DFT results

* monoclinic ordered Sn0.875Ge0.125AsSe (P2, no. 3), under an applied pressure of 3 GPa: LDA calculated E_g (direct) 1.047 eV
* monoclinic SiSeS (P2/m, no. 10): DD-RSH-CAM calculated E_g (direct) 1.708 eV
* hexagonal magnesium boron nitride, biaxial ε_∥ = +0.8%, (10-10) plane: HSE06 calculated E_g (direct) 2.591 eV, strain energy 0.969 meV per atom, mean in-plane stress (negative in compression) 1.562 GPa
* SrCaGe2Se4 (P2/m), +1.2% biaxial strain in the (001) plane: WC calculated E_g (direct) 1.228 eV
* hexagonal zinc telluride (P6_422, no. 181), uniaxially strained by -2.4% along [1-100], zero transverse strain: GW (G0W0@r²SCAN) calculated E_g (direct) 1.643 eV; vs experiment: unstrained ZnTe (F-43m): band gap 2.3 eV (300 K)
* tetragonal BaGa2SiN4 (I-42m, no. 121): HSE06 calculated E_g (direct) 1.575 eV
* rhombohedral MgBeZn2Te4 (R3m, no. 160), biaxial ε_∥ = -2.4%, (10-10) plane: GGA-PBEsol calculated E_g (direct) 1.627 eV
* tetragonal ordered Si0.5Ge0.5 (P4_322, no. 95), [001] axis strained uniaxially by +2.4%: TASK calculated E_g (direct) 0.923 eV
* AuIrS2 (R-3m): optB88-vdW calculated E_g (direct) 1.293 eV
* monoclinic PtTeBr2 (P2_1/m, no. 11): r²SCAN+rVV10+SOC calculated E_g (direct) 1.526 eV
* triclinic Te2O2I7F (P1, no. 1): HSE06 calculated E_g (direct) 2.013 eV
* triclinic GaCl2I (P-1, no. 2), under an applied pressure of 1 GPa: MS-B86bl calculated E_g (direct) 3.559 eV
* BaSrAsBr (R3m): HSE06 calculated E_g (direct) 2.243 eV
* rhombohedral Bi3GaSe6 (R3m, no. 160): r²SCAN+D3(BJ) calculated E_g (direct) 0.662 eV
* trigonal CdZn2S3 (P3m1, no. 156): GW (G0W0@PBE) calculated E_g (direct) 2.430 eV
* trigonal MgBe2N2 (P-3m1, no. 164): r²SCAN calculated E_g (direct) 5.866 eV